Computed values

Q: What does DFT (r2SCAN) give for the Pt_{Si}-S_{Si} associate in diamond cubic Si (net spin 1 μB at charge -1 and 0 μB at charge -2, in a metastable form at charge -1) (remark: it has rearranged away from the named sites; one charge is never the lowest (negative U); from an extrapolated curve; such barriers missed their lab check, and real ones can be far lower)?
A: The height of the crossing point above the initial-state minimum in the configuration coordinate diagram, electron capture at q = -1 is 0.25 eV, the Marcus barrier height for electron trapping at the defect with charge -1 is 0.58 eV, the classical barrier for hole capture at charge state -2 (configuration-coordinate diagram) is 0.06 eV and the ΔE_b for h⁺ capture (Marcus), initial charge state -2 is 0.03 eV.

Q: What does DD-r²SCAN give for As_{Zn} in wurtzite OZn (P63mc) (net spin 0 μB at charge +3 and 1 μB at charge +2) (remark: one charge is never the lowest (negative U); from an extrapolated curve; such barriers missed their lab check, and real ones can be far lower)?
A: The height of the crossing point above the initial-state minimum in the configuration coordinate diagram, electron capture at q = +3 is 0.09 eV, the Marcus barrier height for electron trapping at the defect with charge +3 is 0.13 eV and the ΔE_b for h⁺ capture (Marcus), initial charge state +2 is 0.20 eV.

Task: estimate the hybrid DFT (HSE06) result for S_{O} in cassiterite (O2Sn) (net spin 0 μB at charge +6 and 1 μB at charge +5, in a metastable form at charge +5) (remark: it has rearranged away from the named sites; one charge is never the lowest (negative U); the same atoms are lower as another defect; an unsure charge correction; one vibration describes it poorly; such barriers missed their lab check, and real ones can be far lower).
Answer: classical barrier for hole capture at charge state +5 (configuration-coordinate diagram) 0.19 eV

Q: What does DFT (r2SCAN) give for N_{O} in N2OSi2 (Cmc21) (net spin 1 μB at charge 0 and 0 μB at charge -1) (remark: from an extrapolated curve; such barriers missed their lab check, and real ones can be far lower)?
A: The classical barrier for hole capture at charge state -1 (configuration-coordinate diagram) is 0.13 eV.